Computed values

crystal & symmetry & system & theory & remark & result \\
\hline
Bi2 O4 Sr1 & C2/m & O vacancy, Wyckoff position 4i (0.33, 0, 0.58), at the chemical potential limit that most favours the defect & r2SCAN+rVV10 with HSE06 band edges & further charges may be stable & formation energy for EF in the middle of the band gap 0.60 eV \\
Zn2Sn2As3P & C2 & neutral Sn vacancy, Sn-rich & r2SCAN+rVV10 & ends as As on Sn's site beside a vacancy of As & change in total magnetic moment 0.0 μB \\
β-gallium sesquioxide & - & F–vacancy defect pair (F_O–V_Ga) & HSE06 & v_Ga can rearrange into a lower defect & association energy for EF at the CBM (positive = bound) 2.12 eV; association energy for neutral defects (positive = bound) 4.00 eV \\
beta-GeS2 & P21/c & interstitial S, in the growth that favours it most & r2SCAN+rVV10 with HSE06 band edges & - & charge-state +2 formation energy (EF at the VB maximum) -0.39 eV; charge-state +1 formation energy (EF at the VB maximum) 0.06 eV; charge-state 0 formation energy (EF at the VB maximum) 0.63 eV; charge-state -1 formation energy (EF at the VB maximum) 4.14 eV; charge-state -2 formation energy (EF at the VB maximum) 7.22 eV \\
eta2-CuAl & - & (31-3)-oriented surface, Al termination above CuAl & r2SCAN & - & vacuum work function 4.66 eV \\
4H-carborundum & P6_3mc & Al–Ti defect pair (Al_Si–Ti_Si) & HSE06 & - & association energy for EF at midgap (positive = bound) 0.08 eV; association energy for EF at the CBM (positive = bound) -0.05 eV \\
Sr2PdSb2 & C2/m & (010) surface, ending in Sr2PdSb2 over Sr2PdSb2 & r2SCAN+rVV10 & - & surface energy 0.96 J/m^2 \\
Ru1 V3 Zr2 & P6_3/mmc & (0001)-oriented surface, half a layer of Ru termination above Zr & r2SCAN & - & outward relaxation of surface Ru atoms relative to the slab center -0.26 Å \\
MoxW1−xSe2 (x = 0.75) & P6_3/mmc & statistically disordered mixed crystal & r2SCAN+rVV10 & - & E_f -0.72 eV atom⁻¹ \\
Cu1 La1 P2 Zn1 & P3m1 & (10-12)-oriented surface, P termination above Zn, from the bulk band edges & r2SCAN & - & E_vac − E_CBM 3.85 eV \\
bixbyite yttrium sesquioxide & - & migration of the O vacancy, q=+2 & RPA+ on r2SCAN's orbitals & not checked against measurements & migration barrier for the second-shortest hop (2.93 Å) 1.23 eV \\
Ag1 Pd4 Sc5 & P4/mmm & neutral Sc vacancy, 2g (0, 0, 0.39), scandium-rich growth & r2SCAN & - & ΔEf 1.91 eV \\
O4 Ta1 Zr1 & P2_1/c & (11-1)-oriented surface, O termination above ZrTaO2 & r2SCAN & - & isotropic surface stress f (tensile positive) 1.2 N/m \\
NiTa2O6 & P42/mnm & neutral Ni vacancy, Ni-rich & r2SCAN+U & - & change in total magnetic moment 0.0 μB \\
monoclinic hafnium(IV) oxide & P2_1/c & Mg_i migration, q=+2 & r2SCAN & - & 2D migration barrier in the (-1 0 2) plane 2.73 eV; upper bound for the barrier height of long-range 3-D migration 2.77 eV \\
F1 Ir1 S1 & P3m1 & - & r2SCAN+rVV10 & - & computed electronic band gap of a single layer 2.20 eV; computed lowest single-layer direct bandgap 2.57 eV \\
titanium pyroarsenate (TiAs2O7) & C2/c & interstitial Ti & r2SCAN with HSE06 band edges & further charges may be stable & trap level Et − Ev (4+/3+) 2.37 eV; trap depth Ec − Et (4+/3+) 2.22 eV; trap level Et − Ev (3+/2+) 3.40 eV; trap depth Ec − Et (3+/2+) 1.18 eV \\
lanthanum diphosphide (LaP2) & Cc & (010)-oriented surface, P termination above La & r2SCAN & - & surface energy 0.99 J/m^2 \\
Mg3ZnTe4 & P-43m & Zn vacancy & HSE06 & - & trap level Et − Ev (1−/2−) 0.99 eV; trap depth Ec − Et (1−/2−) 1.83 eV \\
tellurite (tellurium(IV) oxide) & - & (001)-oriented surface, half a layer of Te termination above half a layer of O, half a layer of O, half a layer of Te and Te & r2SCAN+rVV10 & - & outward relaxation of surface Te atoms relative to the slab center -0.03 Å \\
caesium tetrafluoroberyllate (Cs2BeF4) & P2_1/c & F vacancy, 4e Wyckoff site, (x, y, z) = (0.03, 0.66, 0.42) & r2SCAN with HSE06 band edges & - & trap level Et − Ev (1+/0) 7.06 eV; trap depth Ec − Et (1+/0) 1.47 eV; trap level Et − Ev (0/1−) 8.35 eV; trap depth Ec − Et (0/1−) 0.17 eV \\
T-yttrium orthotantalate & I4_1/a & F substituting for O & r2SCAN with HSE06 band edges & - & free-to-bound emission linewidth at room temperature (hole capture in charge state 0) 0.69 eV \\
Al1 Fe6 Si1 & P4/mmm & (112)-oriented surface, Al1 Fe6 Si1 termination above Al1 Fe6 Si1 & r2SCAN & - & vacuum work function 4.77 eV \\
Ba2 Co1 Mo1 O6 & Fm-3m & (100)-oriented surface, O termination above 2 Ba and, on the other side, CoMoO4 termination above O & r2SCAN+U & - & averaged surface energy E_surf 1.14 J/m^2; energy of filled surface states above the top of the valence band 0.69 eV; average of the principal surface stresses (mean of both faces, tension positive) 2.0 N/m \\
CrO3 & Ama2 & F on O's site, site 4b at 0.25 0.28 0.13 & r2SCAN+rVV10 with HSE06 band edges & - & ZPL of the conduction-band-to-defect transition (initial charge state +1) 1.72 eV; relaxation energy for electron capture in charge state +1 0.48 eV; mean phonon energy of the q → q − 1 electron-capture transition with q = +1 73 meV; classical electron capture barrier for charge state +1 0.81 eV; PL peak position for radiative electron capture by the +1 charge state 1.24 eV; 300 K emission peak width (FWHM) for capture of a CBM electron by the +1 charge state 0.47 eV \\
Pb5ZrTi4O15 & Cmm2 & Ti vacancy, site 4e at 0 0.3 0.45 & r2SCAN with HSE06 band edges & further charges may be stable & unpaired-electron count n_unp at a net charge of +1 1; unpaired-electron count n_unp at a net charge of 0 0.00; unpaired-electron count n_unp at a net charge of -4 0.00 \\
Al1 H2 Na3 O9 P2 & C2/m & (100)-oriented surface, half a layer of Na termination above 2 O, from the bulk band edges & HSE06 & - & E_vac − E_CBM 0.65 eV \\
La3CuO6 & P2/m & (001) surface, ending in half a plane of LaO2 over La & r2SCAN & - & isotropic surface stress f (tensile positive) 2.3 N/m \\
rhombohedral lanthanum aluminium oxide & R-3c & Cl_i migration, q=+1 & r2SCAN & - & migration barrier for 3D percolation 1.70 eV \\
C & Fd-3m & V migration by the interstitial mechanism, diamond-cubic, charge 0, unpaired electrons: 1 & HSE06 & - & migration barrier for 3D percolation 1.87 eV \\
barytocalcite barium calcium carbonate & - & Ca vacancy, in the growth regime where the defect forms most readily & r2SCAN with HSE06 band edges & further charges may be stable & charge-state -1 formation energy (EF at the VB maximum) 4.10 eV; charge-state -2 formation energy (EF at the VB maximum) 6.19 eV \\
ordered Sc0.125Ga0.875N & Cm & (001)-oriented surface, ScGaN2 termination above Ga2N2, from the bulk band edges & HSE06 & - & E_vac − E_CBM 1.43 eV \\